KLuP2O7 (P2_1/c) was studied in DFT-r2SCAN, where its rms displacement along one axis at 298 K (K) equals 0.176 Å, its rms displacement along one axis at 298 K (Lu) equals 0.084 Å, its rms displacement along one axis at 298 K (P) equals 0.091 Å and its rms displacement along one axis at 298 K (O) equals 0.127 Å.